Computed values

SiGe (F-43m) with Bi on 3.7% of the Ge sites (8.7×10²⁰ cm⁻³), ordered alloy, periodic array of neutral dopants, at the undoped r2SCAN lattice
functional: r2SCAN
remark: not checked against measurements
mean Δa/a0 (free cell): 0.388 %
fractional lattice constant change divided by dopant number density: 4.47 Å^3
theoretical lattice-strain contribution to the doping-induced band gap change: 0.018 eV

InGaZnO4 (P2/m), Li on Zn's site next to a vacancy of O, Ga and Zn ordered in rows, charge 0, spin 1/2, on the O site with 3 In and 1 Zn at a mean 2.12 Å, about Cs symmetry, nucleus: O with 1 Ga at 1.98 Å and 3 In at 2.19 to 2.23 Å, 2.19 Å from the atom with the most spin, mean of 2 alike
functional: DD-PBE0 on HSE06 geometries
remark: this charge is never the stable one
¹⁷O isotropic hyperfine coupling constant: -79.8 MHz
¹⁷O dipolar hyperfine coupling T (A∥ = a_iso + 2T): -9.88 MHz
¹⁷O quadrupole coupling constant: -1.70 MHz
spin-up minus spin-down electron count in the atom's Voronoi cell: 0.067 electrons

thermal ALD recipe for Ru on Ru(10-15) (pulse order: CpRu(CO)2C2H5, O3, H2), doses: 10 Pa for 2 s then 100 Pa for 10 s then 100 Pa for 10 s, with 5 s purges
functional: a mean-field microkinetic model on r2SCAN+rVV10//rev-vdW-DF2 (worse than guessing on published processes)
remark: this model missed its lab check; every site acts as a step edge in the model; the precursor already loosens a ligand as it lands; the model has no sink for the precursor's carbon, so any that stays limits growth; no growth of Ru; that may be false, as this functional puts deposition too far uphill
net GPC (Ru, 100 °C): 0.00 atoms/nm²

MoOCl4 on tetragonal MoSi2(112) with Si termination
functional: RPBE//rev-vdW-DF2
remark: the same calculation in rev-vdW-DF2 missed its lab check on binding energies; the surface itself rearranges
adsorption Gibbs free energy ΔG_ads(T, p) at T = 200 °C and p = 10 Pa, harmonic approximation: -0.21 eV
adsorption Gibbs free energy ΔG_ads(T, p) at T = 300 °C and p = 10 Pa, harmonic approximation: 0.06 eV
adsorption Gibbs free energy ΔG_ads(T, p) at T = 400 °C and p = 10 Pa, harmonic approximation: 0.32 eV

amorphous SiO2 with 4.1 OH per nm², reaction O-H* + HfCp2Me2 → O-Hf(C5H5)2Me* + CH4 (HfCp2Me2 = bis(cyclopentadienyl)dimethylhafnium) at a full inhibitor layer of bis(dimethylamino)dimethylsilane (bound by SiMe2(NMe2)2 + H* → SiC4H12N* + C2H7N; 2.1 per nm²), 1.45 nm² cell
functional: r2SCAN+rVV10
remark: one patch of a glass that a learned potential made; the slab has a lower form
transition-state Bader charge of the reacting O atom: -1.50 e
transition-state Bader charge of the reacting H atom: 0.53 e
transition-state Bader charge of the reacting Hf atom: 2.19 e
transition-state Bader charge of the reacting C atom: -0.49 e

amorphous SiOC (9 at.% C, no H, modeled as Si42C10O64), reaction Si-C + H2O → Si-OH + H-C of one molecule with one Si-C bond, one typical bond, r(Si–C) = 1.87 Å, CN(attacked Si) = 2 O + 2 C, CN(leaving C) = 4 Si, θ at C = 101°, 105°, 127° relative to the bond
functional: r2SCAN+rVV10
remark: this method missed its lab check on reaction energies; the glass is a bond-switching model
reaction free energy (25 °C, 1 bar of each gas): 1.92 eV
reaction free energy (400 °C, 1 bar of each gas): 2.58 eV
reaction free energy (900 °C, 1 bar of each gas): 3.43 eV

surface reaction CH3C(CH)CH3_ads → CH3C(C)CH3_ads + H_ads on single-crystal W(110)
functional: harmonic transition-state theory on r2SCAN+rVV10//rev-vdW-DF2
remark: the same calculation in rev-vdW-DF2 missed its lab check on barriers
base-10 logarithm of the forward reaction rate constant in s⁻¹ at 200 °C: 10.4
base-10 logarithm of the forward reaction rate constant in s⁻¹ at 300 °C: 10.9
base-10 logarithm of the forward reaction rate constant in s⁻¹ at 400 °C: 11.3
log10(k_rev/s⁻¹) at 300 °C, per site at unit coverages: 4.3

O loss from CH3C(O)2CHC(CH3)O* to give acac* + O* on Mo(111), acac: acetylacetonate
functional: RPBE//rev-vdW-DF2
remark: not checked against measurements
surface reaction energy ΔE, each adsorbate in its own cell: -0.61 eV

zinc-blende BAs, H_{i}-H_{i}, charge 0, C3v symmetry, local vibrational mode: the highest of 6, mainly a stretch of B-H
functional: RPBE at r2SCAN's lattice
remark: the cell may be too small
harmonic mode frequency ω (64-site supercell, Brillouin zone sampled at one point): 2509 cm-1

bare Cu(111) slab, reaction Mo(NMe2)4 → C8H23MoN4* + H* (by C-H scission; Mo(NMe2)4 = tetrakis(dimethylamido)molybdenum), supercell area of 0.88 nm²
functional: r2SCAN+rVV10
remark: this method missed its lab check on barriers; crowded by its periodic images
activation energy Ea referenced to the adsorbed state: 0.77 eV
apparent barrier (transition state vs. separated reactants): -1.07 eV

amorphous HfO2 surface bearing 6.7 OH groups per nm², Mo(C6H6)2 adsorbed, supercell area of 1.19 nm²
functional: transition-state theory on HSE06-D3(BJ)//r2SCAN+rVV10
remark: not checked against measurements; a structure isn't fully relaxed; one patch of a glass that a learned potential made
kB T² d ln k_des/dT for molecular desorption at 250 °C: 1.25 eV
log10 of the molecular desorption rate constant in s⁻¹ at 150 °C: 1.5
log10 of the molecular desorption rate constant in s⁻¹ at 250 °C: 4.4
log10 of the molecular desorption rate constant in s⁻¹ at 350 °C: 6.3
log10 of the molecular desorption rate constant in s⁻¹ at 450 °C: 7.7

hydroxylated anatase TiO2(001), with 4.7 terminal OH per nm², surface Ti atom (bonded to 4 O, and to N of the adsorbate; 1.5 Å below the adsorbate-free surface's top heavy atom) beside the adsorbed product of the step OH* + aniline → NHPh* + H2O, coverage 0.78 per nm²
functional: r2SCAN ΔSCF on r2SCAN+rVV10 geometries
remark: the real surface's full reconstruction is left out; its calibration, in a metal, may not carry over; the product may have lower forms; less sure for a transition metal in a compound
Ti 2p3/2 core ionization energy (relative to the vacuum level of the surface with no adsorbate, calibrated using one experimental peak): 462.37 eV